Calculated properties

When the reaction O-H* + O-SiH2(NHtBu)* → (O)2SiH2* + tBuNH2 (later ligand exchange; following O-H* + SiH2(NHtBu)2 → O-SiH2(NHtBu)* + tBuNH2; the grafted Si is bonded to one O of the surface) on amorphous InGaZnO4 surface bearing 6.9 OH groups per nm² (slab model with a 1.16 nm² lateral cell) is calculated with r²SCAN+rVV10 (remark: this method missed its lab check on barriers; may be largely strain; one patch of a glass that a learned potential made; the saddle covers only part of the step), the activation barrier is 0.65 eV and the barrier for the back reaction of the adsorbed products is 0.07 eV.
We ran PBEsol on HSE06 geometries on the complex formed by a N vacancy and antisite Si on the N sublattice (V_N–Si_N) in beta-Si3N4 (charge +1, spin 1/2, on the N site with 3 Si at a mean 1.73 Å and the N site with 3 Si at a mean 1.74 Å, about C1 symmetry, nucleus: Si with 1 N at 1.94 Å and 3 Si at 2.17 to 2.22 Å, part of the defect, 3.6 Å from the atom with the most spin) (remark: the isotropic part lacks core polarization) and found that its ²⁹Si isotropic hyperfine coupling constant is 8.39 MHz and its anisotropic HF interaction constant b for ²⁹Si (defined by A∥ = a + 2b) is 0.91 MHz.
When Y,Gd-codoped polar orthorhombic (Pca2_1) ZrO2 with Y on 6.25% and Gd on 6.25% of the cation sites and compensating vacancies on 3.12% of the O sites (σ = 0, Zr28Y2Gd2O62 SQS (one configuration), homogeneous P reversal through P4_2/nmc) is calculated with HSE06 on r²SCAN+rVV10 geometries (remark: not checked against measurements; a more distorted form of the stress-free polar phase is lower; the reversed state isn't stable), the barrier for reaching the tetragonal structure is 6.5 meV per formula unit.
We ran HSE on C_i near the SiO2/4H-SiC(11-20) interface (0.9 Å into the 4H-SiC from interface 1, bonded to 1 C + 2 Si at charge +2, bonded to 1 C + 3 Si at charge -2, Fermi level at the VBM of 4H-SiC, against graphite) (remark: one site in one model; the defect moves or rebonds away from this site; not checked against measurements) and found that its E_f (q = +2) is 2.23 eV and its E_f (q = +1) is 2.17 eV.
We ran rev-vdW-DF2 on *HCOO → *CO2 + *H over W(110) (remark: this method missed its lab check) and found that its activation barrier relative to the adsorbed reactant is 0.64 eV.
We ran r²SCAN-D4//ωB97X-D3(BJ) on TiF4 + Si2H6 → Ti(SiH3)F3 + SiH3F (silylation, gas phase) (remark: not checked against measurements) and found that its heat of reaction ΔH at 298 K is 81.3 kJ/mol.
We ran RPBE + a Boltzmann size-effect model on D8m W5Si3 (no grain boundaries, completely diffuse surface scattering, orientation average) (remark: not checked against measurements; its bulk resistivity comes from a calculation that missed its lab check) and found that its 295 K resistivity of a 5 nm-thick film is 72.0 micro-ohm cm, its 295 K resistivity of a 10 nm-thick film is 63.8 micro-ohm cm, its 295 K resistivity of a 20 nm-thick film is 59.9 micro-ohm cm and its 295 K resistivity of a 50 nm-thick film is 57.7 micro-ohm cm.
When Si-O acid hydrolysis of Si(OH)F2-OH by H3O⁺(aq) (3 additional explicit water molecules, 1 M etchant, associative mechanism) is calculated with r²SCAN-D4/SMD//B3LYP-D4 (remark: this method missed its lab check; probably too high, as the hydronium must stay beside the bond), the free energy of the product complex with respect to the isolated reactants at 25 °C is 25.2 kJ/mol.
When isolated Al adatom on an unsupported GaS monolayer is calculated with r²SCAN+rVV10 (remark: such values missed their lab check), the (+2/+1) thermodynamic transition level above the valence band edge is -0.61 eV, the (+2/+1) thermodynamic transition level below the conduction band edge is 3.41 eV, the charge-state transition energy E(+2/+1) on the absolute vacuum scale is -7.10 eV, the (+1/0) thermodynamic transition level above the valence band edge is 2.12 eV, the (+1/0) thermodynamic transition level below the conduction band edge is 0.68 eV and the charge-state transition energy E(+1/0) on the absolute vacuum scale is -4.37 eV.
We ran rev-vdW-DF2 on r²SCAN+rVV10 geometries on one CH4 molecule in porous OSG (SiCOH) with CH3/Si = 2/3 (Si27C18O45H54 cell) (most stable location in one simulation box, center-to-nearest-atom distance in undisturbed glass: 2.91 Å, shortest H···H contact: 2.51 Å) (remark: not checked against measurements; the glass is a bond-switching model) and found that its incorporation energy relative to the isolated gas species (negative if bound) is -0.24 eV.
We ran r²SCAN on tetragonal (P42/nmc) Hf0.5Zr0.5O2 doped with 25 at.% Ge (cation basis) (zero external stress, random alloy modelled by one Hf12Zr12Ge8O64 SQS) (remark: the same calculation in r2SCAN+rVV10 missed its lab check; the monoclinic phase is strongly distorted; the tetragonal cell is distorted, and is tetragonal only on average) and found that its total energy difference with respect to the monoclinic polymorph is 1.1 meV per formula unit.
When the recoil ejection of F from the surface of initially clean TiN(100) with 2.8 F atoms added per nm² (6.479 eV F recoil perpendicular to and away from the surface, outermost site, 1 F–Ti surface bond, cell area 0.71 nm², 0 K, one run) is calculated with r²SCAN molecular dynamics (remark: the fragment may still share charge with the slab where its flight was stopped), the height of the F atom above its initial position at 6.9 fs is 0.54 Å, the height of the F atom above its initial position at 14.91 fs is 1.07 Å, the height of the F atom above its initial position at 22.7 fs is 1.51 Å, the height of the F atom above its initial position at 33.47 fs is 2.05 Å and the height of the F atom above its initial position at 45.47 fs is 2.58 Å.
When the gas-phase dissociation SiH3(NsBu2) → SiH3 + NsBu2 is calculated with B2GP-PLYP-D3(BJ)//ωB97X-D3(BJ) (remark: not checked against measurements), the D_0 is 3.69 eV.
When CHF2⁻ formation by electron attachment to gas-phase CHF2Cl with loss of a neutral chlorine atom is calculated with PBE0-D3(BJ)//ωB97X-D3(BJ) (remark: not checked against measurements), the 0 K thermochemical limit for the reaction is 3.13 eV.
When an O atom (bonded to 1 In, 1 Ga and 1 Zn; 3.66 Å from the defect) at an O vacancy (charge 0; the missing O was bonded to 1 In, 1 Ga and 2 Zn; nearest metals Ga at 1.6 Å, In at 1.7 Å, Zn at 2.4 Å, Zn at 2.5 Å and Zn at 3.5 Å) in amorphous In-Ga-Zn-O (In:Ga:Zn = 4:1:1) is calculated with HSE06 on r²SCAN geometries (remark: such values missed their lab check; a learned potential made the glass), the ¹⁷O quadrupolar coupling constant C_Q is 5.51 MHz.
We ran LDA on r²SCAN geometries on shear displacement of 1/2[1-11] across the (110) slip plane in RuAl (Pm-3m) (ε∥ = −2% (biaxial, in-plane, tension positive)) (remark: not checked against measurements) and found that its unstable stacking fault energy γ_usf with relaxation only normal to the slip plane is 1177 mJ/m² and its generalized stacking fault energy (GSFE) at the end of the slip path, relaxed only normal to the fault plane is 631 mJ/m².